Crystal & Symmetry & Case & Functional & Remark & Result \\
\hline
the reaction Al(CH3CH(CH2)CH3)3Br* → Al(CH3CH(CH2)CH3)3* + Br* on Al/Sc-terminated Al3Sc(111) & - & - & harmonic transition-state theory on RPBE//rev-vdW-DF2 & only an estimate, as no saddle converged & log10 of the forward rate constant in s⁻¹ (200 °C) 12.3; log10 of the forward rate constant in s⁻¹ (300 °C) 12.4; log10 of the forward rate constant in s⁻¹ (400 °C) 12.5; log10 of the backward rate constant in s⁻¹ (300 °C, per site at unit coverages) 9.0 \\
beta-Ga2O3 & C2/m & F on O's site next to a vacancy of O, in its lowest form at each charge & DD-r2SCAN & the pair may not be bound; its two charges lie on unlike sites or axes; not checked against measurements & transition level above valence band (+3/+1) 2.94 eV; pressure coefficient of the transition level's height above the valence band (+3/+1) -19 meV/GPa; pressure coefficient of the transition level's depth below the conduction band (+3/+1) 64 meV/GPa \\
amorphous oxide with a metal composition of In:Ga:Zn = 2:1:2 & - & O atom (neighbours Ga at 1.92 Å (which has 5 O), Ga at 2.05 Å (5 O), In at 2.40 Å (7 O), In at 2.44 Å (6 O)), pristine structure from quench run 1, 1 eV line broadening, absolute energy scale set by the measured peak of ZnO & LAK with a full core hole on r2SCAN geometries & not checked against measurements; a learned potential made the glass & peak cross-section of the O K-edge absorption (1st of 2 peaks) 1.13 Mb; peak cross-section of the O K-edge absorption (2nd of 2 peaks) 0.88 Mb \\
B-substituted 4H-SiC (P63mc, 2.78% of C atoms replaced, dopant density 1.3×10²¹ cm⁻³) & - & dopants: neutral and periodic, site: quasi-cubic, neighbors: 4 Si, lattice: undoped r2SCAN, site symmetry: 3m, SOC: off & TASK on r2SCAN geometries & not checked against measurements; another form is close in energy, and other methods may prefer it; its carriers are neither clearly free nor bound; the valence band edge is ill-defined & theoretical mean energy of the majority-spin impurity band in the gap (above the valence band edge) 0.06 eV; theoretical bottom of the majority-spin impurity band in the gap (above the valence band edge) -0.33 eV; theoretical top of the majority-spin impurity band in the gap (above the valence band edge) 0.29 eV; filling of the majority-spin impurity band in the gap 85 %; share on B of the majority-spin impurity band in the gap 17 %; share on B's neighbors of the majority-spin impurity band in the gap 16 % \\
Si-I & - & Cᵢ–Hᵢ complex, charge 0, C1 symmetry, local vibrational mode: the highest of 7, mainly a stretch of C-H & HSE06 at r2SCAN's lattice & - & harmonic wavenumber (64-site cell, one k-point) 2976 cm-1 \\
Pt(001)/P4mm-PbTiO₃(001)/Pt(001) junction in short circuit & - & 25 cation planes thick, ending in PbO, fcc Pt strained to fit the film, abrupt single-domain model & r2SCAN+rVV10 & not checked against measurements & lower principal strain of the electrode to fit the film (positive if tensile) -1.4 %; higher principal strain of the electrode to fit the film (positive if tensile) -1.4 % \\
clean Si(001) 2×1 & - & reaction SiH3CH3(g) → SiH2CH3* + H* (dissociative adsorption) at neighbouring atoms of two dimers in one row (bare Ge and bare Ge), slab model with a 2.36 nm² lateral cell & transition-state theory on HSE06-D3(BJ)//r2SCAN+rVV10 & r2SCAN+rVV10 missed its lab check on barriers; a state with two lone dangling bonds may have a lower, spin-polarized form & log10 of the rate constant of crossing the barrier in s⁻¹ (from the adsorbed state, 800 °C) 9.0; log10 of the rate constant of crossing the barrier in s⁻¹ (from the adsorbed state, 1000 °C) 9.5 \\
a-InGaZnO₄ (low density, 4.75 g/cc) & - & Ga atom (bonded to 4 O at 1.80 to 1.91 Å), undefected host, quenched structure no. 2 & r2SCAN & such values missed their lab check; a learned potential made the glass & quadrupole coupling C_Q of ⁷¹Ga -19.9 MHz; field-gradient asymmetry η 0.79 \\
P21/c Hf₀.₅Zr₀.₅O₂ with 3.12% of the cations replaced by Sr, charge-balanced by O vacancies at 1.56% site concentration & - & on a (001) polar-phase template at +1% epitaxial strain, in its own energetically favored orientation, one Zr₁₆Hf₁₅SrO₆₃ quasirandom configuration & PBEsol & not checked against measurements & mean static permittivity (at fixed strain) 20.3; static permittivity normal to the film (at fixed strain, with its long axis along the film's normal and its twofold axis in the film's plane) 16.9; mean optical permittivity 5.10; lowest principal static permittivity (at fixed strain) 16.6; middle principal static permittivity (at fixed strain) 22.0; highest principal static permittivity (at fixed strain) 22.3 \\
monoclinic As2Se3 & P21/c & F on Se's site, on the 4e site with 2 As neighbours at a mean 2.41 Å & r2SCAN+rVV10 with HSE06 band edges & this method missed its lab check & transition level above valence band (+1/0) 0.89 eV; transition level below conduction band (+1/0) 1.11 eV; transition level above valence band (0/-1) 1.13 eV; transition level below conduction band (0/-1) 0.87 eV \\
the reaction AlH(CH3CH(CH3)O)* → AlH* + CH3CH(CH3)O* on Al-terminated γ-TiAl(110) & - & - & r2SCAN+rVV10//rev-vdW-DF2 & this method puts whole depositions too far uphill; the slab's lower magnetic state isn't used & reaction energy (each species adsorbed separately) 0.23 eV \\
monoclinic (P21/c) Hf0.5Zr0.5O2 with Gd on 18.8% of the cation sites and compensating vacancies on 4.69% of the O sites & - & stress-free, one quasi-random Hf13Zr13Gd6O61 cell & HSE06 on r2SCAN+rVV10 geometries & not checked against measurements; the polar phase is strongly distorted; a more distorted form of the stress-free polar phase is lower; 4f levels left out & highest filled level relative to the polar Pca21 phase's (aligned at the anions) -0.06 eV; lowest empty level relative to the polar Pca21 phase's (aligned at the anions) -0.09 eV \\